Within PBEsol, Si: silicon with 1 Ge and 1 Sb added, and 3 Si removed, in charge state −1, structure 855f07 is found to have an energy from the start of -1.20 eV.